DFT results

Q: What does r2SCAN+rVV10 give for monoclinic lead carbodiimide in #12?
A: The electron DOS mass is 0.60 mₑ, the lightest principal electron mass is 0.43 mₑ, the heaviest principal electron mass is 0.83 mₑ, the energy separation to the next conduction band at the CBM is 0.77 eV, the DOS effective mass m_d* for holes is 2.35 mₑ and the smallest principal effective mass of holes is 0.35 mₑ.

Q: What does DFT-r2SCAN give for beta-plumbous oxide in #57?
A: The ρ_calc is 9.04 g/cm³, the energy above the convex hull of competing phases is 11 meV atom⁻¹ and the cohesive energy per atom is 4.07 eV/atom.
Experiment gives PbO (Pbcm) a density of 9.6 g/cm³ (β, orthorhombic (massicot)) and a cohesive energy of 3.4134 eV per atom (yellow, 0 K).

Task: estimate the DFT-HSE06 result for rhombohedral lithium strontium phosphide Li4SrP2 in #166.
Answer: formation energy per atom -0.93 eV/atom

Q: What does DFT-PBEsol give for rhombohedral lithium nickel antimonide LiNiSb in #166?
A: The formation energy per atom is -0.41 eV/atom.

Q: What does r2SCAN+rVV10 give for orthorhombic ordered AuBr0.5Cl0.5 in #51?
A: The ρ_calc is 8.10 g/cm³, the energy above the convex hull of competing phases is 20 meV atom⁻¹ and the cohesive energy per atom is 2.80 eV/atom.

Q: What does DFT-r2SCAN give for Rb2TlGe3F9 in P3c1?
A: The total magnetic moment per atom is 0.00 μB per atom.

Q: What does r2SCAN+rVV10 give for tetragonal radium zirconium sulfide RaZrS3 in #140?
A: The ρ_calc is 5.39 g/cm³ and the cohesive energy per atom is 5.51 eV/atom.

Task: estimate the r2SCAN+rVV10 result for orthorhombic potassium calcium arsenide K2CaAs2 in #71.
Answer: total magnetic moment per atom 0.00 μB per atom

Task: estimate the r2SCAN+rVV10 result for monoclinic rubidium thallium indium bromide RbTl2In2Br5 in #3.
Answer: formation energy per atom -1.06 eV/atom

Task: estimate the an independent-particle absorption spectrum (r2SCAN, shifted to HSE06's gap) result for rhombohedral lithium strontium arsenide Li4SrAs2 in #166 (remark: by direct transitions alone, 0.94 eV above the indirect gap).
Answer: optical absorption edge taken at α = 1 μm⁻¹ 2.42 eV

Task: estimate the the Bethe-Salpeter equation (on r2SCAN's bands) result for NiAs-type baria in #194 (gap: G0W0).
Answer: BSE-calculated electron–hole binding energy of the lowest-lying spin-singlet exciton 0.371 eV, energy of the first bright exciton relative to the lowest singlet exciton 25 meV, energy spacing from the lowest singlet exciton (S_1) to the first nondark one 25 meV, total oscillator strength of the lowest bright exciton 0.67 per nm³, polarization-maximized oscillator strength of the lowest bright excitonic transition 2.0 per nm³ and exciton singlet–triplet splitting 17.5 meV
Measurements on BaO (Fm-3m) find an exciton binding energy of 56 meV.

Task: estimate the a learned potential, on a structure that the potential relaxed and DFT didn't result for Ca3MgTiN4 in P-1.
Answer: V_MLIP (MLIP-relaxed geometry, not DFT-relaxed) 14.55 A^3/atom, E_f (MLIP energy and geometry, not DFT-relaxed) -1.180 eV/atom and MLP-predicted formation energy with respect to competing phases for a structure relaxed by the MLP only, without DFT 16 meV atom⁻¹

Task: estimate the r2SCAN+rVV10 result for orthorhombic osmium oxytetrafluoride in #19.
Answer: formation energy per atom -1.72 eV/atom

Q: What does DFT-HSE06 give for monoclinic Hg3SO4 in #8?
A: The theoretical band gap E_g is 1.88 eV.

Task: estimate the DFT-r2SCAN result for rhombohedral Na2GeTeO6 in #146.
Answer: formation energy per atom -1.68 eV/atom

Task: estimate the r2SCAN+rVV10 result for hexagonal cesium sodium selenide CsNaSe in #194.
Answer: ρ_calc 3.74 g/cm³, energy above the convex hull of competing phases 76 meV atom⁻¹ and cohesive energy per atom 2.80 eV/atom